## Ru Σ7(0001) twist GB with S_Ru at the compressed site
PET-MAD (a learned potential) results
segregation energy per defect: -1.22 eV
excess volume: 0.390 Å

## Σ3(111) CSL boundary in Ir hosting hydrogen in interstitial void no. 1
r2SCAN (our DFT code, relaxing) results
segregation energy per defect: -0.428 eV
boundary energy: -0.882 J/m²
excess volume: 0.551 Å

## (10-12) grain boundary in Ru with C at interstitial site 2, in a 2-fold supercell
LDA (Quantum ESPRESSO, on a learned potential's structure) results
segregation energy per defect: -0.876 eV

## H-segregated Σ5(310) boundary in W (interstitial position 1)
PET-MAD (a learned potential) results
segregation energy per defect: -1.05 eV
boundary energy: 1.09 J/m²
excess volume: 0.393 Å

## Σ3(112) grain boundary in W with F at interstitial site 1 and substitutional S at the loose site, in a 2-fold supercell
PET-MAD (a learned potential) results
segregation energy per defect: -2.35 eV
excess volume: 1.08 Å

## Mo Σ17(410) GB (configuration 2) with C interstitials in positions 1 and 2 and O substituting for Mo at the compressed site
LDA (Quantum ESPRESSO, on a learned potential's structure) results
segregation energy per defect: -2.24 eV
boundary energy: -0.438 J/m²

## second structure of the Σ13(320) grain boundary in Mo with substitutional S at both the loose site and the tight site
PET-MAD (a learned potential) results
segregation energy per defect: -2.08 eV
excess volume: 0.852 Å

## Σ5(310) grain boundary in Cu with its roomy atom taken out and its tight atom taken out, in a 2-fold cell
PET-MAD (a learned potential) results
segregation energy per defect: -0.805 eV
excess volume: 0.344 Å

## C-decorated Σ11(113) Cu GB (interstitial positions 1 and 3 occupied, 4-fold cell)
r2SCAN results
segregation energy per defect: -0.666 eV
boundary energy: -0.147 J/m²
excess volume: 0.446 Å
specific resistance: 0.5335 fΩ m²

## Σ13(510) copper grain boundary with sulfur substituted at the compressed site and a vacancy at the spacious site
PET-MAD (a learned potential) results
segregation energy per defect: -0.361 eV
excess volume: 1.06 Å

## a (10-13) grain boundary in Ru with O in hole 1 and O in hole 2
PET-MAD (a learned potential) results
segregation energy per defect: -0.536 eV
boundary energy: -0.148 J/m²
excess volume: 0.597 Å

## a (10-15) grain boundary in Ru with C in hole 2 and C for its roomy atom and S for its tight atom
PET-MAD (a learned potential, grain ang: 18, relaxed ang: 12) results
segregation energy per defect: -0.611 eV
excess volume: 0.962 Å

## Σ3(111) CSL boundary in Cu hosting oxygen in interstitial void no. 2
LDA (VASP, on a learned potential's structure) results
segregation energy per defect: -0.259 eV
boundary energy: -0.744 J/m²

## C-doped Mo Σ5(310) grain boundary (interstitial site 1, 3× cell)
PET-MAD (a learned potential) results
segregation energy per defect: -2.16 eV
boundary energy: 0.911 J/m²
excess volume: 0.283 Å

## a Σ9(114) grain boundary in Co, second form, with C in hole 1 and C in hole 3
r2SCAN results
segregation energy per defect: -0.797 eV
boundary energy: 0.193 J/m²
excess volume: 0.328 Å
specific resistance: 0.9262 fΩ m²

## Σ11(113) Ir GB co-doped with H at the small-volume substitutional site and Si at interstitial position 1
r2SCAN results
segregation energy per defect: -0.605 eV
boundary energy: -0.979 J/m²
excess volume: 1.22 Å
specific resistance: 0.7909 fΩ m²

## a Σ5(310) grain boundary in W with Cl in hole 1
r2SCAN (our DFT code, relaxing) results
segregation energy per defect: -3.76 eV
boundary energy: -1.38 J/m²
excess volume: 1.15 Å

## Ir Σ3(111) grain boundary with Cl substituted at the loose site (2× supercell)
PET-MAD (a learned potential, grain ang: 18, relaxed ang: 12) results
segregation energy per defect: -1.69 eV
boundary energy: -2.00 J/m²
excess volume: 1.44 Å

## Σ5(310) GB of Mo with C replacing Mo at the compressed site and O and S interstitials at sites 1 and 2 respectively
PET-MAD (a learned potential) results
segregation energy per defect: -1.28 eV
excess volume: 1.68 Å

## Ru Σ7(0001) twist GB + vacancy (small-volume site)
PET-MAD (a learned potential) results
segregation energy per defect: -0.718 eV
boundary energy: 1.64 J/m²
excess volume: 0.326 Å

## Σ27(115) grain boundary in Co with substitutional Si at the tight site
LDA (VASP) results
segregation energy per defect: -0.0261 eV

## Σ5 (310) CSL boundary in W with F-for-W substitution at the large-volume site
PET-MAD (a learned potential) results
segregation energy per defect: -3.75 eV
excess volume: 0.906 Å

## B-segregated Σ5(310) boundary in Rh (interstitial position 1)
PET-MAD (a learned potential) results
segregation energy per defect: -1.10 eV
boundary energy: 0.583 J/m²
excess volume: 0.495 Å

## Σ9(114) boundary in molybdenum with oxygen substituting for the host atom at the large-volume site
r2SCAN results
segregation energy per defect: -2.56 eV
boundary energy: 0.168 J/m²
excess volume: 0.530 Å

## Σ7 twist (111) grain boundary in Rh with H in hole 1 and S in hole 3 and H for its roomy atom and P for its tight atom
r2SCAN (our DFT code, relaxing) results
segregation energy per defect: -0.812 eV
excess volume: 0.782 Å
specific resistance: 0.4144 fΩ m²

## Σ3(112) Ir bicrystal with S inserted at grain-boundary interstitial site 1 (2× supercell)
PET-MAD (a learned potential) results
segregation energy per defect: -0.498 eV
boundary energy: 0.623 J/m²
excess volume: 0.479 Å

## a Σ13(510) grain boundary in W with B in hole 1 and O in hole 2
PET-MAD (a learned potential) results
segregation energy per defect: -3.24 eV
boundary energy: -1.83 J/m²
excess volume: 0.542 Å

## Ir Σ3(111) grain boundary with O substituted at the loose site (2× supercell)
PET-MAD (a learned potential) results
segregation energy per defect: -0.749 eV
excess volume: 0.843 Å

## Σ17(530) boundary in cobalt (second structure) decorated with one boron atom in cavity 1 and one sulfur atom in cavity 2
PET-OMATPES (a learned potential) results
segregation energy per defect: -2.04 eV
boundary energy: -0.325 J/m²
excess volume: 0.525 Å

## a Σ13(134) grain boundary in Rh with S in hole 1
PET-MAD (a learned potential) results
segregation energy per defect: -1.73 eV
excess volume: 0.619 Å

## Σ11(113) grain boundary in Ir with H in hole 2 and F for its roomy atom and B for its tight atom, in a 2-fold cell
PET-MAD (a learned potential) results
segregation energy per defect: -0.62 eV
boundary energy: -0.761 J/m²
excess volume: 1.33 Å

## Σ9(221) Mo grain boundary with the atoms at the expanded site and the compressed site removed
PET-MAD (a learned potential) results
segregation energy per defect: -1.38 eV
boundary energy: 3.37 J/m²
excess volume: 0.601 Å